Mg substituting for W in free-standing monolayer 2H-WSe2 / rev-vdW-DF2 (remark: a lower bound, as the guest's own compounds aren't counted; not checked against measurements) / E_form (neutral, W-rich, hcp Mg reservoir) 2.44 eV / E_form (neutral, Se-rich, hcp Mg reservoir) 0.96 eV
OH on S's site in free-standing monolayer 2H-MoS2 / HSE06 (remark: not checked against measurements) / formation energy when neutral (from O2 gas, H2 gas and α-S) -0.16 eV
K adatom defect in free-standing monolayer MoTe2 (2H phase) / rev-vdW-DF2 (remark: depends on the cell's size; a carrier spreads over the cell; not checked against measurements) / neutral defect formation energy referenced to bcc K -0.50 eV